Within DFT-PBE, α-Ta is found to have a bulk modulus of 195 GPa. As measured, Ta (Im-3m) has a bulk modulus of 200 GPa (bcc).